{"formula": "W4Ni3", "sg": "P6/mmm", "xc": "EAM (force field)", "remark": "without LO-TO splitting", "highest Γ-point phonon frequency [cm-1]": 369}